Relaxed structures from a DFT study of N on O's site near the interface of amorphous Al2O3 on amorphous InGaZnO4

They can include metastable forms and reference structures, such as a clean host or a free molecule. Learned potentials proposed many of the starting structures, and made any amorphous part.

A periodic cell (Al52Ga20In20NO157Zn20, charge +3), relaxed in r2SCAN:
270
Lattice="11 0 0 0 11 0 0 0 25.6374" pbc="T T T"
O 7.579 9.47 0.284
O 0.264 9.903 0.278
Ga 8.314 3.714 0.363
Zn 7.007 0.286 0.617
In 2.586 3.803 0.626
O 5.696 7.156 0.747
Zn 3.661 0.468 0.818
In 3.515 7.25 0.829
O 1.389 7.655 1.04
Ga 5.766 5.283 1.136
In 10.935 6.106 1.12
In 9.403 9.045 1.083
O 8.968 5.273 1.189
O 5.961 3.277 1.289
O 3.885 5.298 1.463
O 9.081 2.607 1.682
Zn 10.981 2.889 1.706
O 0.429 0.978 1.802
O 3.151 2.103 1.845
Zn 1.395 9.482 1.841
N 3.244 9.935 2.13
O 0.953 4.476 2.201
O 6.088 0.36 2.311
O 3.842 8.617 2.46
O 9.675 7.496 2.569
O 8.916 10.47 2.612
Ga 5.894 2.115 2.655
O 6.423 5.648 2.96
Zn 8.593 5.739 3.075
Ga 10.448 0.287 3.157
O 3.22 10.675 3.337
Zn 8.868 2.806 3.569
O 1.153 6.834 3.628
O 0.434 9.696 3.567
Ga 2.926 1.859 3.679
Ga 1.521 4.999 3.903
O 7.216 2.02 4.048
O 4.668 2.686 3.988
Zn 5 4.708 3.978
Zn 2.952 7.471 3.954
Ga 10.744 7.95 4.013
In 7.376 10.816 4.029
O 6.037 9.262 4.336
O 1.815 3.147 4.435
O 9.486 4.42 4.358
In 6.319 7.287 4.364
O 3.323 5.491 4.511
O 10.202 1.431 4.592
Zn 1.651 10.172 5.005
O 8.189 6.814 5.073
In 4.439 10.305 5.162
O 2.875 0.805 5.332
O 2.964 8.722 5.4
Ga 5.82 2.45 5.51
Zn 0.057 3.164 5.522
O 6.432 4.208 5.476
O 0.882 5.065 5.774
O 10.662 8.171 5.816
O 8.408 10.183 5.839
O 6.004 0.661 5.855
In 8.436 4.859 6.118
O 5.319 6.792 6.085
In 2.746 4.277 6.399
In 9.743 0.631 6.589
In 8.738 8.185 6.731
O 0.707 10.73 6.719
O 4.42 3.039 6.817
Zn 0.283 6.538 6.79
O 9.531 2.838 6.989
Zn 2.166 1.105 7.086
Zn 5.624 5.134 7.085
In 3.79 7.704 7.129
O 1.383 2.846 7.209
O 4.574 9.85 7.249
O 9.475 6.171 7.489
In 6.633 10.605 7.642
O 1.658 7.584 7.726
Ga 0.761 9.229 7.802
O 3.797 5.513 7.91
O 7.241 4.551 8.023
O 7.174 8.604 8.046
O 8.501 0.5 8.299
Ga 4.435 2.364 8.532
O 10.078 8.964 8.505
O 6.091 1.64 8.643
In 7.972 2.61 8.626
O 3.277 0.915 8.745
In 0.13 3.186 8.828
Ga 3.927 10.019 9.013
Zn 8.572 5.527 9.13
O 4.138 8.131 9.191
O 0.028 1.139 9.281
O 1.949 9.707 9.262
O 9.365 3.828 9.748
Ga 4.035 5.382 9.768
Zn 1.989 7.711 9.76
In 6.287 8.084 9.871
O 5.631 10.246 9.857
Zn 1.681 0.476 9.987
O 4.223 3.491 9.993
O 1.577 4.031 10.016
Ga 9.876 7.999 10.07
In 9.494 0.216 10.304
O 8.267 7.06 10.284
O 0.267 6.932 10.454
Zn 6.143 1.001 10.594
O 7.961 1.637 10.646
O 5.428 6.26 10.63
O 2.851 6.371 10.854
Ga 2.764 3.081 11.153
O 9.683 9.407 11.279
O 2.15 1.411 11.554
In 1.047 5.347 11.669
In 9.098 2.918 11.831
Ga 4.235 7.395 11.806
O 3.348 9.181 11.865
O 5.907 8.404 12.09
O 5.155 1.163 12.212
Zn 8.155 6.441 12.151
O 10.955 3.575 12.33
O 10.132 0.944 12.351
O 8.135 4.649 12.483
Zn 4.958 10.239 12.463
O 2.756 4.183 12.575
Ga 0.882 1.306 12.908
Ga 9.834 9.136 13.112
O 8.388 7.917 13.334
Ga 2.178 9.226 13.254
O 0.539 8.304 13.394
O 3.816 6.893 13.481
Ga 5.879 2.067 13.616
Zn 4.14 4.908 13.643
O 0.261 5.657 13.614
O 7.769 2.214 13.681
Ga 6.67 8.439 13.849
O 5.814 3.901 13.874
O 1.549 10.839 13.859
Al 10.994 3.982 14.144
Al 7.679 4.111 14.106
O 6.232 10.209 14.095
O 0.714 2.344 14.379
Al 0.549 6.999 14.646
O 9.569 10.106 14.63
In 9.302 1.209 14.894
O 9.352 3.698 14.908
O 3.067 9.128 14.927
O 7.475 5.64 15.06
O 5.326 1.515 15.332
Al 3.708 7.444 15.278
O 5.753 7.629 15.31
O 1.996 6.718 15.533
O 4.155 5.668 15.599
Al 2.002 10.435 15.635
O 10.194 7.305 15.697
Al 6.176 10.988 15.683
O 3.049 3.405 15.764
Al 5.864 5.744 15.927
O 0.65 4.263 15.972
Al 1.38 2.502 16.085
Al 2.437 5.053 16.111
Al 9.838 9.063 16.112
O 7.813 0.381 16.244
Al 8.614 6.562 16.151
O 2.275 1.014 16.281
Al 4.595 2.799 16.404
O 8.176 8.353 16.359
O 0.513 9.687 16.351
O 10.541 1.891 16.597
Al 9.802 3.584 16.751
O 5.822 4.092 16.763
O 5.515 9.806 16.809
Al 6.523 8.294 16.974
O 8.939 5.158 17.221
O 8.109 2.814 17.326
O 3.923 7.701 17.294
O 6.725 6.443 17.401
O 2.744 10.179 17.627
Al 7.305 4.315 17.693
Al 7.901 1.159 17.839
O 4.311 1.977 17.922
O 2.456 5.248 17.86
Al 4.194 9.331 17.877
Al 2.649 1.086 18.141
O 1.561 2.62 18.05
Al 1.003 9.619 18.073
Al 2.738 6.897 18.37
O 10.191 9.138 18.534
O 10.351 3.552 18.55
O 1.381 7.983 18.569
O 6.477 0.557 18.683
Al 10.898 1.804 18.655
Al 1.166 4.317 18.732
O 0.909 0.234 18.836
O 9.333 0.825 18.802
O 6.73 8.539 18.751
O 0.139 5.775 18.962
Al 7.219 6.826 19.194
Al 9.472 5.085 19.265
O 8.958 6.879 19.33
Al 10.71 7.477 19.286
O 7.483 4.78 19.382
Al 5.117 1.558 19.494
O 4.544 9.381 19.656
Al 9.481 10.309 19.688
Al 6.375 10.013 19.832
O 3.356 0.919 19.882
O 3.471 6.741 19.965
O 1.926 4.244 20.398
O 5.957 6.423 20.386
O 0.483 1.945 20.466
O 5.982 2.847 20.492
O 7.993 10.184 20.543
Al 0.988 0.232 20.748
Al 4.843 7.799 20.741
Al 6.159 4.661 20.843
O 5.567 0.397 20.917
O 2.081 9.801 20.88
O 9.772 4.749 20.986
O 0.098 7.532 21.02
Al 3.768 10.523 20.975
Al 2.96 5.505 21.118
O 10.456 10.405 21.109
Al 1.322 3.007 21.533
O 6.179 8.814 21.507
O 4.388 4.627 21.737
Al 0.047 5.831 21.836
Al 1.656 8.211 21.782
Al 6.599 1.708 21.864
O 3.613 8.251 22.005
O 1.809 6.32 22.18
Al 7.579 9.649 22.175
O 8.272 2.396 22.3
Al 8.886 4.251 22.447
O 7.187 4.9 22.356
O 1.015 0.502 22.586
O 2.701 2.475 22.596
O 0.438 3.992 22.671
O 3.875 10.943 22.802
Al 10.602 10.282 22.898
O 6.99 0.141 23.046
Al 4.141 3.405 23.005
O 9.046 9.111 23.027
O 9.77 5.97 23.117
O 5.614 2.437 23.185
O 0.747 8.891 23.281
Al 2.484 0.855 23.392
Al 4.174 7.994 23.618
Al 6.555 5.781 23.764
O 4.997 6.491 23.759
Al 9.242 7.489 23.779
Al 5.358 10.873 23.785
Al 8.748 1.762 23.898
O 10.025 0.558 24.241
O 9.367 3.557 24.283
O 7.56 7.179 24.258
O 5.37 9.167 24.319
Al 0.167 3.916 24.371
O 2.825 8.154 24.726
O 4.082 3.493 24.793
Al 1.011 8.413 24.984
O 2.216 0.503 25.076
Al 5.746 2.683 25.071
O 6.697 4.602 25.131
O 7.531 1.988 25.203
O 10.245 7.661 25.242
O 5.212 0.849 25.28
O 1.077 5.124 25.252
Al 6.534 8.223 25.279
O 0.66 2.571 25.42
Al 0.49 0.733 25.574

A periodic cell (Al52Ga20In20NO157Zn20, charge +4, net moment 1 μB), relaxed in r2SCAN:
270
Lattice="11 0 0 0 11 0 0 0 25.6374" pbc="T T T"
O 7.587 9.46 0.285
O 0.318 9.879 0.296
Ga 8.316 3.681 0.36
Zn 7.052 0.289 0.592
In 2.536 3.865 0.595
Zn 3.613 0.806 0.717
O 5.711 7.143 0.764
In 3.522 7.157 0.765
O 1.408 7.6 1.026
Ga 5.784 5.262 1.145
In 10.899 6.093 1.102
In 9.414 9.048 1.075
O 8.935 5.25 1.176
O 5.974 3.269 1.3
O 3.899 5.253 1.456
O 9.065 2.584 1.707
Zn 10.97 2.863 1.695
O 0.433 0.958 1.793
Zn 1.442 9.412 1.829
O 3.025 2.188 1.874
O 0.911 4.47 2.192
N 3.351 9.485 2.229
O 6.276 0.418 2.323
O 9.666 7.463 2.535
O 3.879 8.248 2.633
Ga 6.023 2.15 2.701
O 8.984 10.397 2.67
O 3.832 10.51 2.85
O 6.419 5.616 2.974
Zn 8.578 5.702 3.066
Ga 10.502 0.259 3.179
O 0.507 9.661 3.531
Zn 8.932 2.777 3.607
Ga 2.889 1.999 3.687
O 1.119 6.786 3.656
Ga 1.408 4.952 3.934
O 4.677 2.659 3.968
Zn 5.004 4.701 4.024
Ga 10.717 7.925 3.973
O 7.253 2.069 4.147
Zn 2.94 7.261 4.121
In 7.441 10.839 4.064
In 6.318 7.311 4.297
O 6.092 9.284 4.333
O 9.49 4.435 4.368
O 1.695 3.132 4.46
O 3.266 5.349 4.54
O 10.201 1.384 4.619
O 2.778 0.637 5.021
O 8.162 6.821 5.074
In 4.441 10.27 5.095
Zn 1.488 9.961 5.162
O 2.964 8.719 5.347
Ga 5.777 2.441 5.548
O 6.364 4.208 5.54
Zn 0.025 3.152 5.608
O 5.955 0.641 5.835
O 0.852 5.079 5.842
O 10.66 8.226 5.764
O 8.409 10.211 5.89
O 5.216 6.805 5.97
In 8.427 4.88 6.12
In 2.718 4.323 6.472
In 9.756 0.639 6.661
In 8.736 8.205 6.727
O 4.261 2.894 6.761
Zn 0.283 6.612 6.794
O 0.741 10.754 6.787
Zn 2.289 1.132 6.898
O 9.518 2.847 7
Zn 5.662 5.256 7.089
In 3.799 7.755 7.142
O 1.388 2.805 7.207
O 4.503 9.875 7.214
O 9.476 6.218 7.473
In 6.615 10.614 7.635
O 1.669 7.653 7.723
O 3.848 5.52 7.918
Ga 0.775 9.296 7.937
O 7.253 4.609 8.021
O 7.122 8.587 8.002
O 8.468 0.515 8.329
Ga 4.406 2.37 8.527
O 10.066 8.981 8.521
O 6.079 1.688 8.609
In 7.958 2.643 8.643
O 3.251 0.913 8.691
In 0.139 3.175 8.842
Ga 3.921 10.048 9.014
Zn 8.607 5.561 9.13
O 4.147 8.16 9.194
O 10.987 1.127 9.262
O 1.958 9.726 9.354
O 9.373 3.85 9.739
Ga 4.066 5.388 9.789
Zn 2.017 7.722 9.788
O 5.653 10.284 9.793
In 6.302 8.111 9.878
Zn 1.672 0.545 9.952
O 4.223 3.495 9.991
O 1.585 4.05 10.003
Ga 9.885 8.023 10.104
In 9.464 0.242 10.343
O 8.276 7.085 10.288
O 0.283 6.95 10.447
Zn 6.128 1.023 10.586
O 5.451 6.281 10.632
O 7.938 1.681 10.654
O 2.873 6.375 10.859
Ga 2.763 3.104 11.161
O 9.684 9.428 11.305
O 2.143 1.435 11.542
In 1.051 5.366 11.677
In 9.094 2.944 11.843
Ga 4.256 7.411 11.819
O 3.364 9.189 11.873
O 5.921 8.433 12.084
O 5.152 1.169 12.211
Zn 8.145 6.458 12.158
O 10.125 0.973 12.346
O 10.958 3.599 12.322
O 8.126 4.668 12.487
Zn 4.944 10.256 12.513
O 2.757 4.207 12.575
Ga 0.881 1.318 12.905
Ga 9.835 9.146 13.143
Ga 2.176 9.23 13.249
O 8.389 7.927 13.344
O 0.539 8.312 13.396
O 3.826 6.903 13.484
Ga 5.879 2.077 13.616
O 0.261 5.673 13.619
O 7.769 2.226 13.684
Zn 4.142 4.919 13.654
O 1.55 10.849 13.844
O 5.813 3.911 13.872
Ga 6.675 8.452 13.86
Al 10.994 3.997 14.146
Al 7.675 4.125 14.112
O 6.23 10.219 14.104
O 0.716 2.359 14.372
Al 0.547 7.014 14.657
O 9.571 10.117 14.658
In 9.291 1.218 14.908
O 9.351 3.712 14.907
O 3.075 9.143 14.919
O 7.473 5.651 15.066
O 5.32 1.524 15.329
Al 3.711 7.457 15.281
O 5.751 7.64 15.314
O 2 6.731 15.536
O 4.155 5.679 15.602
Al 2.005 10.449 15.619
Al 6.169 0 15.692
O 10.197 7.317 15.714
O 3.047 3.417 15.76
Al 5.862 5.754 15.932
O 0.649 4.272 15.974
Al 1.381 2.511 16.08
Al 2.437 5.064 16.11
Al 8.616 6.572 16.152
Al 9.842 9.073 16.159
O 7.804 0.393 16.252
O 2.277 1.023 16.274
O 0.532 9.691 16.34
Al 4.592 2.809 16.401
O 8.171 8.358 16.363
O 10.541 1.899 16.594
Al 9.803 3.595 16.75
O 5.821 4.099 16.759
O 5.516 9.815 16.816
Al 6.521 8.301 16.979
O 8.937 5.168 17.225
O 8.11 2.825 17.328
O 3.918 7.712 17.295
O 6.717 6.448 17.409
O 2.752 10.197 17.634
Al 7.302 4.325 17.691
Al 7.896 1.173 17.844
O 4.311 1.986 17.92
O 2.454 5.256 17.858
Al 4.194 9.339 17.88
O 1.56 2.622 18.049
Al 2.652 1.094 18.135
Al 1.015 9.628 18.058
Al 2.734 6.905 18.368
O 10.352 3.558 18.549
O 10.175 9.142 18.484
Al 10.896 1.807 18.649
O 1.379 7.996 18.575
O 6.474 0.568 18.691
Al 1.165 4.321 18.724
O 0.902 0.232 18.835
O 9.329 0.829 18.801
O 6.726 8.544 18.758
O 0.139 5.781 18.96
Al 7.216 6.83 19.196
Al 9.471 5.092 19.256
O 8.956 6.887 19.33
Al 10.707 7.482 19.275
O 7.478 4.786 19.384
Al 5.112 1.569 19.491
O 4.545 9.389 19.661
Al 9.476 10.305 19.668
Al 6.374 10.023 19.829
O 3.357 0.929 19.882
O 3.468 6.745 19.963
O 1.928 4.245 20.39
O 5.955 6.429 20.394
O 0.476 1.937 20.466
O 5.971 2.855 20.496
O 7.993 10.183 20.541
Al 0.979 0.226 20.74
Al 4.84 7.805 20.735
Al 6.157 4.666 20.839
O 5.567 0.404 20.925
O 2.088 9.808 20.89
O 9.765 4.754 20.979
O 0.095 7.538 21.011
Al 3.772 10.534 20.97
Al 2.958 5.507 21.115
O 10.455 10.381 21.092
Al 1.319 3.009 21.516
O 6.169 8.819 21.523
O 4.382 4.632 21.756
Al 0.04 5.835 21.822
Al 1.659 8.206 21.77
Al 6.594 1.714 21.856
O 3.611 8.238 22.005
O 1.8 6.317 22.176
Al 7.577 9.649 22.172
O 8.271 2.392 22.289
Al 8.881 4.248 22.435
O 7.181 4.897 22.356
O 0.991 0.486 22.592
O 2.692 2.461 22.583
O 0.432 3.982 22.658
O 3.876 10.938 22.811
Al 10.596 10.254 22.882
Al 4.129 3.389 23
O 9.043 9.101 23.025
O 7.001 0.145 23.059
O 9.773 5.96 23.118
O 5.611 2.433 23.19
O 0.748 8.875 23.278
Al 2.471 0.842 23.367
Al 4.185 8.006 23.612
Al 6.542 5.772 23.762
O 4.984 6.493 23.81
Al 9.236 7.477 23.773
Al 5.364 10.872 23.787
Al 8.742 1.74 23.878
O 10.015 0.531 24.259
O 9.358 3.542 24.278
O 7.558 7.16 24.261
O 5.378 9.168 24.329
Al 0.149 3.903 24.35
O 2.834 8.158 24.727
O 4.053 3.444 24.802
Al 1.018 8.385 24.972
O 2.209 0.503 25.066
Al 5.765 2.705 25.061
O 6.671 4.571 25.116
O 7.538 1.984 25.194
O 1.05 5.128 25.229
O 10.243 7.659 25.238
O 5.225 0.851 25.297
Al 6.539 8.21 25.281
O 0.648 2.564 25.411
Al 0.47 0.719 25.564

A periodic cell (Al52Ga20In20NO157Zn20, charge +5), relaxed in HSE06:
270
Lattice="11 0 0 0 11 0 0 0 25.6374" pbc="T T T"
In 3.624 7.029 0.231
O 7.632 9.494 0.344
O 0.34 9.882 0.275
Ga 8.313 3.7 0.371
Zn 7.039 0.31 0.594
Zn 3.553 0.962 0.609
In 2.52 3.894 0.609
O 5.728 7.205 0.819
O 1.536 7.561 0.844
In 10.948 6.118 1.024
O 8.978 5.264 1.137
In 9.452 9.045 1.075
Ga 5.797 5.322 1.198
O 6.013 3.322 1.347
O 3.9 5.322 1.326
O 9.037 2.625 1.743
Zn 10.944 2.876 1.665
Zn 1.485 9.294 1.74
O 0.409 0.974 1.754
O 3.028 2.227 1.892
O 0.915 4.482 2.168
N 3.425 9.395 2.287
O 6.311 0.422 2.35
O 9.767 7.442 2.51
O 3.937 8.294 2.569
Ga 6.1 2.159 2.713
O 9.067 10.332 2.727
O 3.881 10.413 2.775
O 6.459 5.665 3.005
Zn 8.647 5.678 3.026
Ga 10.58 0.231 3.168
O 0.639 9.643 3.467
O 1.23 6.794 3.601
Ga 2.956 2.029 3.705
Zn 8.982 2.745 3.659
Ga 1.46 4.946 3.898
Ga 10.814 7.916 3.937
O 4.745 2.647 3.98
Zn 5.113 4.692 4.086
In 7.506 10.815 4.061
O 7.298 2.026 4.18
Zn 3.022 7.184 4.182
O 6.114 9.296 4.311
O 1.729 3.129 4.448
O 9.506 4.44 4.375
In 6.4 7.333 4.353
O 3.333 5.293 4.512
O 10.269 1.358 4.606
O 2.875 0.609 4.979
O 8.213 6.848 5.126
Zn 1.556 9.908 5.153
In 4.532 10.278 5.184
O 3.074 8.703 5.299
Ga 5.832 2.42 5.567
Zn 0.083 3.168 5.62
O 6.433 4.183 5.557
O 10.734 8.228 5.716
O 0.933 5.101 5.808
O 6.016 0.634 5.911
O 8.476 10.2 5.881
O 5.232 6.776 5.955
In 8.483 4.909 6.126
In 2.771 4.321 6.467
In 9.806 0.632 6.64
In 8.816 8.222 6.74
O 4.315 2.902 6.769
Zn 0.345 6.626 6.777
O 0.806 10.738 6.757
Zn 2.325 1.128 6.883
O 9.597 2.821 6.998
Zn 5.711 5.229 7.102
O 1.453 2.817 7.202
In 3.862 7.739 7.167
O 4.55 9.833 7.238
O 9.549 6.224 7.467
O 1.738 7.675 7.701
In 6.676 10.616 7.698
O 3.897 5.51 7.921
Ga 0.843 9.314 7.948
O 7.331 4.603 8.001
O 7.193 8.596 8.024
O 8.527 0.524 8.313
Ga 4.447 2.362 8.534
O 10.138 8.956 8.499
O 6.128 1.71 8.633
In 8.011 2.639 8.639
O 3.301 0.898 8.676
In 0.184 3.131 8.837
Ga 3.967 10.036 9.027
Zn 8.686 5.543 9.122
O 0.056 1.087 9.232
O 4.201 8.152 9.21
O 2.016 9.718 9.364
O 9.427 3.821 9.727
Ga 4.106 5.383 9.8
Zn 2.039 7.702 9.788
O 5.701 10.288 9.781
In 6.342 8.101 9.889
Zn 1.734 0.539 9.973
O 4.222 3.491 9.986
O 1.581 4.027 10.021
Ga 9.916 8.012 10.088
In 9.52 0.25 10.325
O 8.317 7.064 10.279
O 0.311 6.94 10.451
Zn 6.182 1.023 10.608
O 7.991 1.674 10.637
O 5.481 6.283 10.639
O 2.901 6.359 10.855
Ga 2.772 3.103 11.168
O 9.682 9.422 11.266
O 2.165 1.436 11.569
In 1.058 5.341 11.682
In 9.114 2.929 11.85
Ga 4.262 7.415 11.821
O 3.352 9.179 11.91
Zn 8.152 6.436 12.149
O 5.913 8.443 12.075
O 5.195 1.157 12.223
O 10.162 0.96 12.275
O 10.975 3.566 12.347
O 8.144 4.643 12.492
Zn 4.925 10.259 12.538
O 2.754 4.203 12.579
Ga 0.879 1.311 12.912
Ga 9.812 9.136 13.098
O 8.362 7.929 13.318
Ga 2.152 9.222 13.272
O 0.512 8.304 13.392
O 3.851 6.893 13.486
Ga 5.897 2.063 13.638
O 0.232 5.65 13.601
O 7.788 2.207 13.691
Zn 4.148 4.909 13.651
O 5.822 3.894 13.874
Ga 6.653 8.442 13.855
O 1.532 10.838 13.863
Al 7.673 4.116 14.114
O 6.194 10.197 14.136
Al 10.964 3.978 14.158
O 0.591 2.286 14.415
Al 0.516 6.989 14.633
O 9.548 10.13 14.599
In 9.295 1.226 14.927
O 9.325 3.719 14.93
O 3.011 9.11 14.952
O 7.449 5.642 15.069
O 5.311 1.52 15.344
Al 3.672 7.426 15.277
O 5.73 7.629 15.316
O 1.966 6.689 15.506
O 4.126 5.654 15.604
Al 1.942 10.421 15.649
O 10.154 7.306 15.67
Al 6.148 10.995 15.711
O 3.006 3.385 15.758
Al 5.835 5.736 15.926
O 0.618 4.244 15.962
Al 1.332 2.488 16.107
Al 2.4 5.033 16.102
Al 9.797 9.061 16.052
O 7.793 0.389 16.249
Al 8.584 6.563 16.156
O 2.218 0.995 16.299
Al 4.558 2.801 16.408
O 8.147 8.357 16.356
O 0.45 9.685 16.374
O 10.477 1.887 16.647
Al 9.771 3.6 16.766
O 5.79 4.092 16.767
O 5.479 9.812 16.839
Al 6.484 8.285 16.953
O 8.918 5.174 17.241
O 8.085 2.844 17.335
O 3.873 7.685 17.291
O 6.697 6.439 17.399
Al 7.269 4.34 17.694
O 2.693 10.169 17.664
Al 7.9 1.194 17.819
O 2.383 5.239 17.844
O 4.254 1.991 17.926
Al 4.136 9.307 17.867
O 1.511 2.61 18.057
Al 0.935 9.614 18.102
Al 2.595 1.078 18.152
Al 2.682 6.877 18.36
O 6.446 0.633 18.641
O 10.316 3.56 18.567
O 1.336 7.97 18.581
O 10.157 9.134 18.606
Al 10.837 1.794 18.664
O 6.681 8.543 18.729
O 0.855 0.239 18.848
Al 1.135 4.298 18.752
O 9.251 0.794 18.861
O 0.124 5.758 19.073
Al 7.188 6.828 19.178
Al 9.435 5.084 19.28
O 8.922 6.87 19.31
Al 10.667 7.475 19.306
O 7.415 4.793 19.391
Al 5.053 1.601 19.495
Al 6.331 10.121 19.648
O 4.559 9.374 19.671
Al 9.357 10.253 19.729
O 3.347 0.914 19.879
O 3.462 6.685 19.93
O 1.953 4.199 20.386
O 5.951 6.474 20.409
O 0.428 1.945 20.471
O 5.899 2.876 20.525
O 7.834 9.958 20.558
Al 4.768 7.779 20.727
Al 0.871 0.228 20.755
O 5.572 0.384 20.883
Al 6.118 4.698 20.861
O 2.007 9.836 20.879
O 9.672 4.763 21.009
O 0.005 7.566 21.039
Al 3.716 10.509 20.951
Al 2.91 5.503 21.123
O 10.316 10.453 21.139
Al 1.295 3.001 21.513
Al 6.564 1.724 21.849
O 4.348 4.677 21.826
Al 10.967 5.845 21.806
Al 1.584 8.21 21.765
O 3.48 8.223 21.915
O 5.902 8.67 21.993
O 1.72 6.313 22.133
Al 7.417 9.59 22.241
O 8.204 2.444 22.303
O 7.093 4.951 22.405
Al 8.802 4.303 22.477
O 0.924 0.485 22.598
O 2.667 2.429 22.569
O 0.414 3.991 22.635
O 3.868 10.902 22.808
Al 10.493 10.268 22.902
O 6.98 0.184 23.033
Al 4.092 3.364 23
O 8.945 9.111 23.05
O 9.718 5.972 23.131
O 5.546 2.366 23.201
O 0.654 8.893 23.239
Al 2.429 0.806 23.323
Al 4.38 8.316 23.402
Al 5.361 0.027 23.812
Al 6.455 5.858 23.802
Al 9.202 7.497 23.792
Al 8.71 1.777 23.872
O 4.909 6.683 23.942
O 9.961 0.548 24.27
O 9.339 3.563 24.274
Al 0.138 3.899 24.321
O 7.52 7.202 24.304
O 2.892 8.383 24.544
O 5.41 9.355 24.484
O 4.025 3.454 24.799
Al 1.069 8.447 24.889
O 2.176 0.522 25.026
Al 5.758 2.781 25.086
O 6.599 4.622 25.124
O 7.522 2.037 25.198
O 1.073 5.107 25.188
O 10.25 7.682 25.231
O 5.228 0.952 25.347
Al 6.544 8.286 25.34
O 0.619 2.572 25.395
Al 0.441 0.732 25.542
